Calculated properties

When Al6AsN5 (P31m) is calculated with r2SCAN, the bulk modulus is 176 GPa. When AlBN2 (P-4m2) (+2% (001) biaxial strain, out-of-plane dimension fixed) is calculated with rSCAN, the elastic strain energy is 11.82 meV/atom and the mean biaxial stress (tension positive) is 11.93 GPa.